DFT results

Compound & Space group & Case & Theory & Remark & Maximum zone-center phonon frequency (no LO-TO splitting) [cm⁻¹] \\
\hline
tetragonal LaIrAl$_{3}$ & I4mm & constrained to the LaIrGa$_{3}$ lattice & N12 & without LO-TO splitting & 369 \\
rhombohedral LaPdAuZn & R3m & - & r2SCAN meta-GGA & without LO-TO splitting & 178 \\